Calculated properties

Within HSE06-D3(BJ)//r2SCAN+rVV10, the etch step (*N)2(*NH)Si(NH2) + HCl(g) → (*N)2(*NH)SiCl + NH3(g) (HCl replacing NH2) on a-Si3N4 with 4.3 NH2/nm² and 4.3 NH/nm² (four-coordinate Si site, Si-N = 1.71/1.71/1.81/1.85 Å in the initial state, 1.71 Å bond dissociates, 1.16 nm² periodic cell) (remark: r2SCAN+rVV10 missed its lab check on barriers; a higher saddle may lie on the way; its edge-sharing tetrahedra may be unusually reactive; one patch of a glass that a learned potential made; one site of one small amorphous model; the saddle covers only a later part of the step; the surface is metastable, as it has a lower form) is found to have a ΔE_TS vs. isolated reactants of 0.45 eV.

Within hybrid DFT (HSE06), interstitial O near the a-HfO2/a-Al2O3 interface (d = 0.9 Å from interface 2 into a-Al2O3, bonding: 2 O (q = +2), 2 Al + 2 Hf (q = -2)) (remark: one site in one model; includes a wider rearrangement of the stack; the defect moves or rebonds away from this site; not converged with the cell's size; its depth differs with its charge; this method missed its lab check) is found to have a U_eff = E(q+1) + E(q−1) − 2E(q) at q = 0 of 1.46 eV.

an O vacancy in amorphous InGaZnO4 of low density (4.75 g/cm³) (31 sampled sites that can trap electrons, Fermi level at the conduction band minimum) was studied in hybrid DFT (HSE06) (remark: a learned potential made the glass; not checked against measurements), where its share of sites most stable in charge state 0 equals 81 % and its share of sites most stable in charge state +2 equals 19 %.

Within a collision-limit estimate on CCSD(T)//PBE0-D3(BJ), the gas-phase reaction Re(CO)4 → Re(CO)3 + CO (remark: not checked against measurements; the program warned about an electronic state) is found to have a log10 of the upper limit to the high-pressure-limit rate constant (s⁻¹) at 200 °C of -2.8, a log10 of the upper limit to the high-pressure-limit rate constant (s⁻¹) at 300 °C of 0.9 and a log10 of the upper limit to the high-pressure-limit rate constant (s⁻¹) at 400 °C of 3.5.

Hafnium replacing aluminum neighboring fluorine replacing oxygen in α-aluminum oxide (minimum-energy configuration at every charge state) was studied in DFT (r2SCAN) (remark: its two charges lie on unlike sites or axes; not checked against measurements), where its charge-state transition level (+1/0) referenced to the VBM equals 5.62 eV, its rate of change with pressure of E_T − E_V for the (+1/0) level equals 26 meV/GPa and its d[E_C − ε(+1/0)]/dP equals 24 meV/GPa.

Within LAK on r2SCAN geometries, an O atom (bonded to 1 In and 2 Ga; 3.99 Å from the defect) at interstitial H (charge -1; as H on metal; nearest metals Ga at 1.6 Å, Ga at 1.9 Å, Ga at 2.6 Å, Ga at 2.9 Å and Ga at 3.0 Å) in amorphous In-Ga oxide (In:Ga = 1:5) (remark: such values missed their lab check; a learned potential made the glass; usually not the lowest form at this charge) is found to have an electric quadrupole coupling constant C_Q of the O-17 nucleus of 4.10 MHz.

An ordered monolayer of the thiol C8H18S (R-SH → RS* + ½ H2, R = octyl) on bare Ni(111) (5.5 molecules per nm², 2 per cell) was studied in BEEF-vdW on rev-vdW-DF2 geometries (remark: this kind of calculation missed its lab check; such changes were mostly too negative), where its work function change upon coating equals -1.63 eV.

Iridium replacing gallium in GaN (gallium(III) nitride) (charge -1, spin 3/2, about C3v symmetry, nucleus: N with 3 Ga at 1.90 Å and 1 Ir at 2.11 Å, 2.11 Å from the atom with the most spin) was studied in hybrid DFT (HSE06), where its a_iso(¹⁴N) equals 4.72 MHz, its dipolar hyperfine coupling T of ¹⁴N (A∥ = A_iso + 2T) equals 1.02 MHz, its quadrupolar coupling constant C_Q for nitrogen-14 equals 0.01 MHz, its local spin population from Voronoi analysis equals 0.150 electrons, its integrated s spin density inside the atomic PAW sphere equals 0.005 electrons and its p-orbital spin population in the atom's PAW sphere equals 0.066 electrons.

A surface Ti atom (bonded to 5 O, and to O of the adsorbate; 1.5 Å below the adsorbate-free surface's top heavy atom) beside the adsorbed product of the step O-H* + Ti(OMe)4 → O-Ti(OMe)3* + MeOH on hydroxylated anatase TiO2(001), with 4.7 terminal OH per nm² (coverage 0.78 per nm²) was studied in r2SCAN ΔSCF on r2SCAN+rVV10 geometries (remark: its lab check passed, but had no case like this; the real surface's full reconstruction is left out; its calibration, in a metal, may not carry over; the product may have lower forms; less sure for a transition metal in a compound), where its E_B(Ti 2p3/2) (adsorbate-free surface E_vac = 0, calibrated to one experimental line) equals 463.39 eV.

the cleavage of CH3CH2I* into CH3CHI* and H* on the (0001) face of ruthenium predosed with 1.9 chd per square nanometre (1.59 nm² cell, chd: 1,3-cyclohexadiene) was studied in r2SCAN+rVV10//rev-vdW-DF2 (remark: the same calculation in rev-vdW-DF2 missed its lab check on clean surfaces' barriers; any barrier to entering the layer is left out; only an estimate, as no saddle converged; further bonds break past the saddle; the top lies below the separated reactants or products), where its E_TS relative to the gas-phase reactant equals -0.66 eV.

MoCl5* → MoCl4* + Cl* on Mo(110) precovered with 14.3 Al/nm² (lateral cell area: 1.12 nm²) was studied in RPBE//rev-vdW-DF2 (remark: the top lies below the separated reactants or products), where its E_TS relative to the gas-phase reactant equals -2.59 eV.

Within r2SCAN with HSE06 band edges, an interstitial molybdenum atom in Zn2SnO4 (zinc orthostannate) [P4_122] (remark: a lower state may be missing; a further charge may be stable) is found to have a most positive stable charge of 6 e and a lowest charge state that is stable of 2 e.

Lanthanum replacing hafnium neighboring aluminum replacing zirconium in HfZrO4 (HZO) [Pc] (polar orthorhombic phase, Hf and Zr in alternate (001) planes, charge -2, atom: Al with 5 O at 1.81 to 2.01 Å, part of the defect) was studied in HSE06 ΔSCF on r2SCAN geometries (remark: such values missed their lab check, which had only other elements), where its Al 2p core-level binding energy shift relative to substitutional Al on the Hf site in charge state -1 equals -0.23 eV.

The reaction O-SiH3* + H2O → O-SiH2(OH)* + H2 (co-reactant's ligand exchange; following O-H* + SiH3(NiPr2) → O-SiH3* + HNiPr2; the grafted Si is bonded to two O of the surface) on hydroxylated monoclinic HfO2(-111), with 2.3 terminal OH and 2.3 bridging OH per nm² (lateral cell size 1.31 nm²) was studied in HSE06-D3(BJ)//r2SCAN+rVV10 (remark: not checked against measurements; a state may be no true minimum), where its ΔE_rxn from separated reactants to products still adsorbed on the surface equals -1.70 eV and its ΔE for desorption of the volatile product equals 0.19 eV.

the reaction Cu(hfac)(cod)* → Cu(cyclo[CCH2CH2CHCHCH2CH2CH])(hfac)* + H* on Al-terminated θ-CuAl2(001) precovered with 1.6 CH3CH(CH2)CH3 per nm² (1.83 nm² cell, cod: 1,5-cyclooctadiene, hfac: hexafluoroacetylacetonate) was studied in harmonic transition-state theory on RPBE//rev-vdW-DF2 (remark: the surface itself rearranges; an adsorbed state may be short-lived; it may split as it lands; the layer has a lower arrangement that the search missed; the barrier may be too high, as the path starts above the reactants' lowest state; the barrier may be too low, as DFT didn't follow the whole path; may be too fast, as any rise to the separated fragments isn't counted), where its log10(k_1/s⁻¹), forward step, T = 200 °C equals 4.8, its log10(k_1/s⁻¹), forward step, T = 300 °C equals 6.2 and its log10(k_1/s⁻¹), forward step, T = 400 °C equals 7.2.

Randomly placed C atoms on Ru sites in RuSi [Pm-3m] (6.1 per 100 lattice sites, or 12% of the Ru sites, atoms at rest, averaged over directions) was studied in LDA + Kubo-Greenwood on PBEsol geometries (remark: the lattice partly rebuilt itself on relaxing), where its ρ_0 equals 144 μΩ·cm and its residual resistivity per unit defect concentration equals 23 μΩ cm per % of sites.

gaseous Si(OH)(OMe)3 (name: hydroxytrimethoxysilane) was studied in G0W0@ωB97X-D3(BJ)//ωB97X-D3(BJ), where its vertical ionization energy from occupied level 1 (counted from the HOMO, degenerate levels as one) equals 11.0 eV, its vertical ionization energy from occupied level 2 (counted from the HOMO, degenerate levels as one) equals 11.4 eV, its vertical ionization energy from occupied level 3 (counted from the HOMO, degenerate levels as one) equals 11.8 eV, its vertical ionization energy from occupied level 4 (counted from the HOMO, degenerate levels as one) equals 12.4 eV, its vertical ionization energy from occupied level 5 (counted from the HOMO, degenerate levels as one) equals 12.8 eV and its vertical ionization energy from occupied level 6 (counted from the HOMO, degenerate levels as one) equals 13.6 eV.

Within r2SCAN+rVV10, a loss peak (mostly the umbrella of CH3 bonded to Si) in the infrared difference spectrum (after less before, reacting groups only, field normal to the surface, 20 cm-1 line width) of the step O-SiMe3* + SiCl4 → O-SiCl3* + SiMe3Cl (earlier: SiMe3(NMe2) binds at O-H and loses NMe2 as HNMe2) on (101) surface of α-cristobalite SiO2 with 4.9 Q³ silanols/nm² (A_cell = 1.6 nm²) (remark: such values missed their lab check in r2SCAN+rVV10; the product may have lower forms) is found to have a wave number (harmonic) of 1275 cm⁻¹.

Within PBEsol (partly with r2SCAN force constants) + T-matrix, Ta on B's site in BN [F-43m] (charge +2) (remark: not checked against measurements; the defect's scattering is probably a little low; a charged defect's resonance can depend on the cell's size; from a small supercell, whose images affect the defect strongly) is found to have a frequency of the lowest phonon-scattering resonance, sharp or broad, determined from scattering phase shifts of 3.7 THz.

Within HSE06 on r2SCAN geometries, an O atom (bonded to 1 Ga and 3 Zn; 3.25 Å from the defect) at an O vacancy holding one H (charge +1; as H on metal; the missing O was bonded to 2 Ga and 1 Zn; nearest metals Zn at 1.9 Å, Ga at 2.0 Å, Ga at 3.1 Å, Zn at 3.3 Å and Zn at 3.5 Å) in amorphous Ga-Zn oxide (Ga:Zn = 1:1) (remark: such values missed their lab check; a learned potential made the glass) is found to have an electric quadrupole coupling constant C_Q of the O-17 nucleus of 2.71 MHz.

Within rev-vdW-DF2, SiH2CH3* on Si-terminated Mo3Si(110) precovered by CO* at 3.0 nm⁻² (lateral cell area: 1.35 nm²) is found to have a shortest silicon-silicon bond from adsorbate to surface of 2.45 Å, a d(Si_ads–Mo_surf), shortest of 2.51 Å, a d(H_ads–Mo_surf), shortest of 1.79 Å, an adsorbate C–H bond length of 1.10 Å, an adsorbate C–Si bond length of 1.87 Å and a max. Si-H bond length (adsorbate) of 1.78 Å.

Within DD-r2SCAN, an interstitial hydrogen atom neighboring hafnium replacing aluminum in rhombohedral perovskite LAO (minimum-energy configuration at every charge state) (remark: rough, as the host's stress is far from linear; the supercell may bias an open shell's anisotropy; not checked against measurements) is found to have a gradient of formation energy against tensile biaxial strain, (001) plane, charge +1, p-type limit (E_F at VBM) of -418 meV/%, a strain derivative of the defect formation energy for uniaxial stress along [100] (tensile strain positive), charge state +1, E_F at the VBM, minimum over defect orientations of -199 meV/% and a strain coefficient of the formation energy (tension positive) for uniaxial loading along [100] with free lateral relaxation, most positive over orientations, charge +1, Fermi level at E_V of -35 meV/%.

Within RPBE + transition-state theory with a kT/h prefactor, a Si dangling bond backed by two Si and one Ge near the SiO2/Si0.75Ge0.25(110) interface, with the Si0.75Ge0.25 strained to Si (0.8 Å into the Si0.75Ge0.25 from interface 2, total charge 0, reaction: Si• + H2O → Si-OH + H) (remark: one path at one site in one model; the bonds that change differ from those named; the released atom ends up bonded, not free; not checked against measurements) is found to have a log10 k_r (s⁻¹, ZPE-corrected, T = 125 °C) of 9.6 and a log10 k_r (s⁻¹, ZPE-corrected, T = 400 °C) of 11.2.

Within HSE06 on r2SCAN geometries, an O atom (bonded to 3 In and 1 Ga; 3.12 Å from the defect) at interstitial H (charge +1; as a hydroxyl; nearest metals In at 2.3 Å, Ga at 2.4 Å, Ga at 2.7 Å, In at 3.0 Å and In at 3.2 Å) in a-InGaO (In:Ga = 2:1) (remark: such values missed their lab check; a learned potential made the glass; the sign means little, as η is near 1) is found to have an electric quadrupole coupling constant C_Q of the O-17 nucleus of 2.33 MHz.